Computed values

According to PBEsol ΔSCF on HSE06 geometries, an O atom (bonded to 2 Si at 1.61 to 1.64 Å with an angle of 159°; 3.1 Å from the defect's centre; 0.7 Å into the amorphous SiO2 from the interface) at a Si dangling bond (backed by two Si and one Ge) (charge 0; spin moment 1 μB; 0.7 Å into the Si0.75Ge0.25 from the interface) in a stack of nitrided SiO2 on Si0.75Ge0.25(110) with the in-plane lattice constant of Si (remark: atoms' shifts narrowly missed their lab check; one small model of the interface) has an initial-state component of the O 1s binding-energy shift, referenced to the average peak position inside the pristine a-SiO2 of 0.06 eV and an O 1s final-state shift, referenced to the mean peak position in the interior of the pristine amorphous SiO2 of -1.02 eV.

At the r²SCAN ΔSCF on r²SCAN+rVV10 geometries level, an O atom (in O4Ru; bonded to Ru, and to C of the surface) of reacted RuO4 (turned into CH3O4Ru (with CH3 from the slab, on Si)) on SiO2(101) (α-cristobalite, 4.9 Si–CH3 nm⁻²) (areal coverage of 0.61 per square nanometer) (remark: its lab check passed, but had no case like this; other products may be lower) shows an initial-state contribution to the O 1s core-level shift relative to the substrate peak of 1.86 eV.

According to r²SCAN ΔSCF on r²SCAN+rVV10 geometries, an O atom (in C5HF6O2; bonded to C, and to Y of the surface; one of 2 alike) of reacted hexafluoroacetylacetone (enol) (split into C5HF6O2 (on Y) and H (on O)) on hydroxylated bixbyite Y2O3(111) surface with 3.1 bridging OH groups per nm² (areal coverage of 0.52 per square nanometer) (remark: not checked against measurements; other products may be lower) has an initial-state part of the O 1s shift (relative to O bonded to C in gaseous Hhfac) of -1.39 eV.

According to PBEsol ΔSCF on HSE06 geometries, an O atom (bonded to 1 H at 0.96 Å and 1 Si at 1.64 Å with an angle of 114°; bonded to the added H; 1.7 Å into the amorphous SiO2 from the interface) at interstitial H (charge 0; spin moment 1 μB; 1.8 Å into the amorphous SiO2 from the interface) in a stack of SiO2/4H-SiC(1-100) (remark: atoms' shifts narrowly missed their lab check; one small model of the interface; its carriers may lie in a trap of the stack's own; the H stays a proton, with its electrons on the stack's own atoms) has an initial-state component of the O 1s CLS vs. the same atom in the defect-free cell of -0.43 eV and a screening part of the defect-induced O 1s core-level shift (same atom, with vs. without the defect) of 0.48 eV.

According to r²SCAN ΔSCF on r²SCAN+rVV10 geometries, a surface O atom (bonded to H and La, and to Ta of the adsorbate; donating an H bond to O; 0.3 Å above the adsorbate-free surface's top heavy atom) beside the adsorbed product of the step O-Ta(NMe2)4* + H2O → O-Ta(NMe2)3(OH)* + HNMe2 (earlier: Ta(NMe2)5 binds at O-H and loses NMe2 as HNMe2) on hydroxylated h-La2O3(0001) with 10.0 OH nm⁻² (areal coverage of 0.83 per square nanometer) (remark: its lab check passed, but had no case like this; one of several forms of this termination; the surface is metastable, as it has a lower form; the substrate's O line converged slowly; the product may have lower forms) has an initial-state contribution to the O 1s core-level shift relative to the substrate peak of 1.10 eV.

According to r²SCAN ΔSCF on r²SCAN+rVV10 geometries, an O atom (in C4H10O2Sb; bonded to C and Sb; accepting an H bond from O; one of 2 alike) of the adsorbed product of the step O-H* + Sb(OEt)3 → O-Sb(OEt)2* + EtOH on hydroxyl-covered (0001) face of alpha-Al2O3 bearing 15.3 bridged OH groups per square nanometre (areal coverage of 0.73 per square nanometer) (remark: its lab check passed, but had no case like this; the product may have lower forms) has an initial-state contribution to the O 1s core-level shift relative to the substrate peak of 1.22 eV.

According to r²SCAN ΔSCF on r²SCAN+rVV10 geometries, an O atom (bonded to H and O; donating an H bond to O) of intact adsorbed H2O2 on hydroxylated monoclinic ZrO2(-111) surface (4.5 bridging OH/nm²) (areal coverage of 0.75 per square nanometer) (remark: not checked against measurements; at best metastable, as a reacted form is lower; a bond of the surface opens) has an initial-state contribution to the O 1s core-level shift relative to O bonded to H and O in gaseous H2O2 of -0.65 eV.

According to r²SCAN ΔSCF on r²SCAN+rVV10 geometries, an O atom (in C2H6InO3; bonded to 2 O) of the adsorbed product of the step O-InMe2* + O3 → O-InMe(CH2-OOOH)* (earlier: InMe3 binds at O-H and loses Me as CH4) on hydroxylated bixbyite In2O3(111), with 3.4 bridging OH per nm² (coverage 0.56 per nm²) (remark: not checked against measurements; the product may have lower forms) has an initial-state part of the O 1s shift (relative to O bonded to 2 O in gaseous O3) of -4.82 eV.

At the r²SCAN ΔSCF on r²SCAN+rVV10 geometries level, an O atom (in C6H14O3V; bonded to C and V; one of 2 alike) of the adsorbed product of the step Si-H* + VO(OiPr)3 → Si-VO(OiPr)2* + iPrOH on hydrogen-passivated Si(100)-2×1 surface with a single H on every dimer atom (areal coverage of 0.85 per square nanometer) (remark: not checked against measurements; the product may have lower forms) shows an initial-state part of the O 1s shift (relative to O bonded to C and V in gaseous VO(OiPr)3) of 0.88 eV.

At the PBEsol ΔSCF on HSE06 geometries level, an O atom (bonded to 2 Si at 1.62 to 1.66 Å with an angle of 130°; 3.3 Å from the defect's centre; 0.8 Å into the amorphous SiO2 from the interface) at a Si dangling bond (backed by three Si) (charge 0; spin moment 1 μB; 0.9 Å into the Si from the interface) in a stack of SiO2 on Si(001) under 1.5% biaxial compression (remark: atoms' shifts narrowly missed their lab check; one small model of the interface) shows an initial-state component of the O 1s CLS vs. the same atom in the defect-free cell of 0.01 eV and a screening part of the defect-induced O 1s core-level shift (same atom, with vs. without the defect) of -0.03 eV.

According to r²SCAN ΔSCF, a Ni dopant on a Ga site (NiGa) in β-gallium oxide (charge +1, on the Ga site with 6 O at 1.94 to 2.07 Å, atom: O with 2 Ga at 1.88 to 1.99 Å and 1 Ni at 1.89 Å, 1.9 Å from the defect) (remark: such values missed their lab check) has an O 1s initial-state CLS vs. the equivalent site in defect-free bulk of 1.12 eV.

According to r²SCAN ΔSCF on r²SCAN+rVV10 geometries, an O atom (bonded to H and O, and to Ti of the surface; donating an H bond to O) of intact adsorbed H2O2 on clean anatase TiO2(101) (areal coverage of 0.86 per square nanometer) has an initial-state contribution to the O 1s core-level shift relative to the substrate peak of 2.29 eV.